DFT results

In$_2$Al$_4$N$_5$P (P3m1) / DFT (LDA) / density of states within about 0.4 eV of the Fermi level 0.045 states/eV per atom